DFT results

Calculations on CH3CH2CH2CH2 adsorbed on the Co/Si-terminated CoSi(100) surface with r²SCAN+rVV10//rev-vdW-DF2 (remark: the same calculation in rev-vdW-DF2 missed its lab check; the slab's lower magnetic state isn't used) yield a formation energy (against CH4(g) and H2(g)) of 1.81 eV.
With DD-PBE0, we obtain for fluorine incorporated in place of oxygen in an amorphous In-Zn-O network (In-to-Zn ratio of 1 to 5) (n-type limit (EF at the CBM), ½F2 and ½O2 reservoirs, O site with pre-defect bonds to Zn of 1.96, 1.99, 2.01 and 2.09 Å) (remark: a learned potential made the glass; not checked against measurements; one site in one model; includes a lasting rearrangement of the glass) a formation energy (charge -1) of 0.60 eV.
With r2SCAN, we obtain for H interstitial close to the Ge(001)/GeO2 interface (1.7 Å into the amorphous GeO2 from interface 1, bonded to 1 O at charge +1, bonded to 1 H at charge -1, Fermi level at the VBM of Ge, against H2 molecules) (remark: one site in one model; the H stays a proton, with its electrons on the stack's own atoms; not checked against measurements) a formation energy (charge 0) of 0.63 eV.
Calculations on SiN/t-MoSi2(112) (Si-terminated) with RPBE//rev-vdW-DF2 (remark: the same calculation in rev-vdW-DF2 missed its lab check; the surface itself rearranges) yield a formation energy (against NH3(g), SiH4(g) and H2(g)) of 0.34 eV.
With optB88-vdW//rev-vdW-DF2, we obtain for BHN(C(CH3)(NCH3))(CH3) adsorbed on Cu(111) (remark: the same calculation in rev-vdW-DF2 missed its lab check) a formation energy (against BH3(g), NH3(g), CH4(g) and H2(g)) of 2.53 eV.
Calculations on CH2NCH adsorbed on the N termination of epsilon-TaN(10-11) with rev-vdW-DF2 (remark: this method missed its lab check) yield a formation energy (against CH4(g), NH3(g) and H2(g)) of 0.57 eV.
Calculations on Mo(CH3C(O)CHC(CH2)O) adsorbed on Mo(321) with optB88-vdW//rev-vdW-DF2 (remark: the same calculation in rev-vdW-DF2 missed its lab check) yield a formation energy (against Mo(s), CH4(g), H2O(g) and H2(g)) of 2.55 eV.
With rev-vdW-DF2, we obtain for the CH3CH2C(O)CHCHCHCH adsorbate on Rh(111) (remark: this method missed its lab check) a formation energy (against CH4(g), H2O(g) and H2(g)) of 5.40 eV.